Computed values

Calculations on Li8Ti12B32F [R3m] with DFT (r2SCAN) yield a magnetization M of 0.00 Bohr magnetons per atom.
With DFT (r2SCAN), we obtain for monoclinic ZnGe2I6 [Cm, No. 8] a magnetization M of 0.00 Bohr magnetons per atom.
With hybrid DFT (HSE06), we obtain for stannite Cu2ZnGeSe4 [I-42m] a magnetization M of 0.00 Bohr magnetons per atom.
Calculations on La3Cu3Sn2Se2 [I213] with DFT (r2SCAN) yield a magnetization M of 0.00 Bohr magnetons per atom.
Calculations on rhombohedral Ba3Si2Te6 [R-3c, No. 167] with hybrid DFT (HSE06) yield a magnetization M of 0.00 Bohr magnetons per atom.
Calculations on AsTe2 [C2/m] with r2SCAN+rVV10 yield a magnetization M of 0.00 Bohr magnetons per atom.
Calculations on hexagonal Ga2Rh3Li [P-6m2, No. 187] with DFT (r2SCAN) yield a magnetization M of 0.00 Bohr magnetons per atom.
Calculations on tetragonal V2Ca3H4Si2O8 [I-42d, No. 122] with DFT (r2SCAN) yield a magnetization M of 0.00 Bohr magnetons per atom.
Calculations on orthorhombic SnCu2Cs2Se2S2 [Ima2, No. 46] with r2SCAN+rVV10 yield a magnetization M of 0.00 Bohr magnetons per atom.
With DFT (r2SCAN), we obtain for orthorhombic Cu3PSe3S [Pmn21, No. 31] a magnetization M of 0.00 Bohr magnetons per atom.
Calculations on trigonal Ta7Zr10C16O2 [P-3m1, No. 164] with DFT (r2SCAN) yield a magnetization M of 0.00 Bohr magnetons per atom.
Calculations on tetragonal FeBiO4 [I41md, No. 109] with r2SCAN+U yield a magnetization M of 0.00 Bohr magnetons per atom.
With r2SCAN+rVV10, we obtain for Na3SbO [C2/m] a magnetization M of 0.00 Bohr magnetons per atom.
Calculations on monoclinic Al4Hg2GeSiAs8 [C2, No. 5] with r2SCAN+rVV10 yield a magnetization M of 0.00 Bohr magnetons per atom.
With r2SCAN+rVV10, we obtain for tetragonal ZnNaKSiSe4 [P4/nbm, No. 125] a magnetization M of 0.00 Bohr magnetons per atom.
With r2SCAN+D4, we obtain for triclinic Nb2TeSe3I4 [P1, No. 1] a magnetization M of 0.00 Bohr magnetons per atom.
Calculations on monoclinic Pt2Br3F5 [P21, No. 4] with rev-vdW-DF2 yield a magnetization M of 0.00 Bohr magnetons per atom.
With r2SCAN+U, we obtain for ZnMnTeO6 [P-31c] a magnetization M of 0.00 Bohr magnetons per atom.
Calculations on triclinic V8Lu3PO24 [P1, No. 1] with hybrid DFT (HSE06) yield a magnetization M of 0.00 Bohr magnetons per atom.
Calculations on monoclinic AgY2LiTe4 [P21, No. 4] with r2SCAN+rVV10 yield a magnetization M of 0.00 Bohr magnetons per atom.
With r2SCAN+U, we obtain for wurtzite MnO [P63mc] a magnetization M of 0.00 Bohr magnetons per atom.
Calculations on MgGaAl2 [P4/mmm] with DFT (r2SCAN) yield a magnetization M of 0.00 Bohr magnetons per atom.
With hybrid DFT (HSE06), we obtain for rhombohedral CdNaBr3 [R-3, No. 148] a magnetization M of 0.00 Bohr magnetons per atom.
With DFT (PBEsol), we obtain for monoclinic BePt4Ge2Si [P21, No. 4] a magnetization M of 0.00 Bohr magnetons per atom.
With DFT (r2SCAN), we obtain for orthorhombic Co2ScO5B [Pbam, No. 55] (remark: the magnetic order is undecided) a magnetization M of 0.00 Bohr magnetons per atom.
Calculations on rhombohedral InGeTe [R-3m, No. 166] with r2SCAN+rVV10 yield a magnetization M of 0.00 Bohr magnetons per atom.
Calculations on fcc Ga with DFT (r2SCAN) yield a magnetization M of 0.00 Bohr magnetons per atom.
With DFT (r2SCAN), we obtain for tetragonal InAg2BSe4 [I-4, No. 82] a magnetization M of 0.00 Bohr magnetons per atom.
With DFT (r2SCAN), we obtain for tetragonal TlV15S2 [I4/mmm, No. 139] (remark: the magnetic order is undecided) a magnetization M of 0.02 Bohr magnetons per atom.
With DFT (r2SCAN), we obtain for triclinic RuIn14LiO24 [P-1, No. 2] (remark: the magnetic order is undecided) a magnetization M of 0.07 Bohr magnetons per atom.
With DFT (r2SCAN), we obtain for trigonal Sc4AuZn8Ag3O16 [P-3m1, No. 164] a magnetization M of 0.00 Bohr magnetons per atom.
Calculations on monoclinic Ta3SbO9 [P21/m, No. 11] with hybrid DFT (HSE06) yield a magnetization M of 0.00 Bohr magnetons per atom.